Simulation summary

wurtzite magnesium telluride [#186], Ge replacing Te, 1 in 18 | vdW-DF-cx | total spin moment m_s of the cell 1.998 μB | maximum site-projected spin moment 0.528 μB
Mg2Pt9Ni [#123], Zn replacing Mg, 1 in 8 | PBEsol (remark: doubtful) | total spin moment m_s of the cell 0.016 μB
ordered Sr3Si0.5Ge0.5O [#31] | MACE-MPA-0 (machine-learned potential) | cell volume per atom 25.7 Å^3/atom
Ti5S4 [I4/m] | r²SCAN | cell volume per atom 16.4 Å^3/atom
SrAuSbTe3 [P21/m] | MACE-MPA-0 (machine-learned potential) (remark: without LO-TO splitting) | highest phonon wavenumber at q = 0 (without LO–TO splitting) 142 cm⁻¹
Ba2PrSbO6 [#148] | PBEsol | unit-cell parameter a 6.054 Å | lattice constant c 14.68 Å | crystal density 6.768 g/cm3 | ⟨d_NN⟩ 2.196 Å | smallest interatomic separation 2.024 Å [observed: Ba2PrSbO6 (Fm-3m): density = 6.676 g/cm³]
CoPt3 [#221], Fe replacing Co, 1 in 8 | r²SCAN | electronic DOS in a window of about ±0.4 eV centered on the Fermi energy 0.781 states/eV per atom | electron spin polarization in an energy window around E_F -17.72 % | total spin moment m_s of the cell 24.81 μB | maximum site-projected spin moment 3.541 μB
Ca3YAl8 [P3m1], Si substituting for Al (site 3 of 4), 1 in 24 | r²SCAN | electronic DOS in a window of about ±0.4 eV centered on the Fermi energy 0.482 states/eV per atom
germanium (100) [#96], 5.9 Å film, hydrogen-capped | r²SCAN | film thickness t between the outermost non-hydrogen atom centers 5.002 Å | minimum interatomic distance excluding H atoms 2.448 Å
BaRh2GaAs [#107] | PBEsol | electronic DOS in a window of about ±0.4 eV centered on the Fermi energy 0.364 states/eV per atom
Sr7TaO8 [#42], close pair | PBEsol (remark: doubtful) | binding energy E_b of the defect pair (negative for attraction) -0.644 eV
In2GaBNP3 [P1] | TPSS (remark: doubtful: it includes the strain energy of another functional's geometry) | mixing energy relative to Ga3BNP3 and In3BNP3 in the Cm structure -5.117 meV/atom
Y2Cu2Ga (110) [#65], 11.6 Å film | r²SCAN | surface energy per unit area 1.42 J/m2
ordered AlP0.5As0.25Sb0.25 [#82], neutral Al-on-As antisite defect, 40-atom cell, from the pure elements | r²SCAN | formation enthalpy 3.84 eV
Sc2SnN, (11-20) thin film, about 10 Å thick (on the ordered crystal's own axes) | HSE06 | electronic DOS in a window of about ±0.2 eV centered on the Fermi energy 0.361 states/eV per atom
CsPbI2Br [Cmc21] | r²SCAN | isotropic shear modulus μ (Hill approximation) 6.82 GPa | Hill Young's modulus E_H 17.82 GPa | mixing energy relative to CsPbI3 and CsPbBr3 in the Cmcm structure 8.392 meV/atom | Poisson's ratio (Hill) 0.306 | longitudinal sound velocity v_l (polycrystalline) 2.188 km/s | transverse elastic wave velocity in the polycrystal 1.158 km/s
Ti4VPd3 (110) [#123], 6.1 Å film | HSE12 | work function φ 4.12 eV
CuCd2GaTe4 [#121], In replacing Cd, 1 in 8 | r²SCAN | unit-cell parameter a 6.291 Å | lattice constant c 12.73 Å | mean dopant-site bond length (CN = 4) 2.851 Å | change in cell volume per atom 1.158 %
Mg2ZnO3 (100) [#129], 9.0 Å film | PBEsol+D3(BJ) | EA 3.18 eV
InGa6PN3Sb3 [Cm] | PET-OMat-S (machine-learned potential) | cell volume per atom 19.7 Å^3/atom
TiNb10 [#12], Ta replacing Nb (site 1 of 5), 1 in 30 | r²SCAN+rVV10 | electronic DOS in a window of about ±0.4 eV centered on the Fermi energy 1.395 states/eV per atom
Au6AgSn5 [#6], neutral vacancy on the Sn sublattice (site 1 of 5), 24-atom cell, from the pure elements | LDA (remark: doubtful: it includes the strain energy of another functional's geometry) | formation enthalpy 1.82 eV
Zr5TaGe4 [#83], Sb replacing Ge, 1 in 12 | HSE06 | electronic DOS in a window of about ±0.4 eV centered on the Fermi energy 0.483 states/eV per atom
Sc2NbZn [P4/mmm], (110) surface, 4.3 Å film | N12 | work function φ 3.28 eV